| compound | space group | system | theory | remark | result |
|---|---|---|---|---|---|
| RbAgPtF6 | P312, #149 | - | r2SCAN+D3(BJ)-ATM | doubtful: it includes the strain energy of another functional's geometry | formation energy from the elements -1.9 eV/atom |
| ordered Mg0.4Zn0.6Te | I-4m2, #119 | +1.5% uniaxial strain along [110], other dimensions held | DFT (PBEsol) | - | total (electronic + ionic) dielectric constant 10 |
| Nb6Pt3Cu2Ni | C2/m, #12 | - | r2SCAN+rVV10 | - | volume per atom 15 Å^3/atom |
| Hf4CN3 | Pmmm, #47 | - | PET-OMat-S (machine-learned potential) | without LO-TO splitting | highest-frequency Γ mode without LO–TO splitting 595 1/cm |